Computed values

Calculations on YAu₅ (P6̄2m) with HISS yield a theoretical VBM–CBM gap of 0.00 eV. With HSE06, we obtain for ScAlN₂ (I4₁/amd) a theoretical lowest direct band-gap energy E_dir of 2.212 eV. Calculations on GaAl₄As₂P₃ (I4̄m2) with TM yield an average volume per atom of 21.1 Å^3/atom. Calculations on CaScCuTe₃ (P2₁/m) with GGA-PBEsol yield a bulk modulus B0 of 43 GPa. With GGA-PBEsol, we obtain for Ta₃Li₂ (I4/mmm) an average volume per atom of 17.1 Å^3/atom. Calculations on Ga₃Al₂P₄N (R3m) with SOGGA yield an average volume per atom of 18.3 Å^3/atom. Calculations on MgAuZn (Pm) with WC yield a DOS near EF (about ±0.2 eV) of 0.298 states/eV per atom. With HSE06, we obtain for La₅YIn₂N₂ (I4/mmm) a formation energy of -1.00 eV atom⁻¹.